Q: What does r²SCAN give for an O atom (bonded to 4 Zn; 3.57 Å from the defect) at an O vacancy holding one H (charge +1; as H on metal; the missing O was bonded to 1 Ga and 3 Zn; nearest metals Ga at 1.8 Å, Zn at 2.0 Å, Zn at 2.5 Å, Zn at 2.7 Å and Ga at 3.2 Å) in non-crystalline Ga-Zn oxide of metal composition Ga:Zn = 1:5 (remark: not checked against measurements; a learned potential made the glass; without the cell's charged background, about 0.2 eV higher per unit of positive charge; with the core hole its sign may differ)?
A: The initial-state O 1s binding-energy shift (relative to its element's mean in the defect-free film) is 0.30 eV and the initial-state O 1s binding-energy shift (relative to the same atom without the defect) is -0.09 eV.

Task: estimate the r²SCAN result for an O atom (bonded to 3 Ga; 2.05 Å from the defect) at an O vacancy (charge 0; the missing O was bonded to 1 In and 3 Ga; nearest metals Ga at 1.4 Å, In at 2.0 Å, Ga at 2.3 Å, Ga at 2.6 Å and Ga at 3.5 Å) in amorphous In-Ga-Zn-O (In:Ga:Zn = 1:2:1) (remark: not checked against measurements; a learned potential made the glass; with the core hole its sign may differ).
Answer: initial-state O 1s binding-energy shift (relative to its element's mean in the defect-free film) 0.34 eV and initial-state O 1s binding-energy shift (relative to the same atom without the defect) 0.44 eV